Computed values

P63/mmc TaS2(0001) on Fm-3m ScB12(111) by r2SCAN+rVV10 -> work of separation 1.52 J/m², shortest distance across 1.90 Å, contact potential 1.04 eV
trigonal MgI2(0001) on a TiO2(100) (P42/mnm) substrate by r2SCAN+rVV10 -> work of separation 0.179 J/m², shortest distance across 3.26 Å, interface dipole -0.0608 eV
Na3CuTa4O12 (P-4m2) by HSE06 hybrid DFT -> theoretical least direct gap 1.64 eV, theoretical band gap with spin-orbit coupling 1.51 eV
Ge0.09375Si0.90625–Ge0.75Si0.25 heterointerface, (001) orientation, at the in-plane lattice constant of Si0.75Ge0.25 by HSE06+SOC -> electron barrier from the first layer into the second 0.355 eV, hole barrier from the first layer into the second -0.614 eV, theoretical first layer's gap 0.986 eV, theoretical second layer's gap 0.728 eV
monoclinic PbHg4Zn4Sn3O16 (P2, #3) by HSE06 hybrid DFT -> theoretical band gap 1.50 eV
cubic RbH(110)/cubic ZrOS(110) interface, fit 2 by r2SCAN+rVV10 with HSE06 band edges -> valence offset (film less substrate) -0.103 eV, conduction offset (film less substrate) 0.317 eV
Ga0.4375In0.5625As–In0.125Al0.75Ga0.125As0.6875Sb0.3125 heterointerface, (001) orientation, at the in-plane lattice constant of InP by HSE06+SOC -> electron barrier from the first layer into the second 0.948 eV, hole barrier from the first layer into the second 0.0620 eV, theoretical first layer's gap 0.601 eV, theoretical second layer's gap 1.61 eV
Ga0.8125Al0.1875N–In0.0625Al0.125Ga0.8125N heterointerface, (0001) orientation, at the in-plane lattice constant of Ga0.8125Al0.1875N by HSE06+SOC (remark: this method failed a lab check: barrier for holes) -> hole barrier from the first layer into the second -0.140 eV
cubic BaF2(111)/cubic CaF2(111) interface by r2SCAN+rVV10 with HSE06 band edges -> valence offset (film less substrate) 0.425 eV, conduction offset (film less substrate) -0.232 eV
hexagonal Ru(10-10) on a tetragonal MgF2(110) substrate, fit 2 by r2SCAN+rVV10 -> shortest distance across 2.11 Å, interface dipole 0.0924 eV
cubic BaF2(110)/orthorhombic GeF2(011) interface by r2SCAN+rVV10 with HSE06 band edges -> valence offset (film less substrate) -2.43 eV, conduction offset (film less substrate) 1.27 eV
Mg2SiO4(100) (olivine type) covered by Pt(001) by r2SCAN+rVV10 with HSE06 band edges -> electron barrier 4.18 eV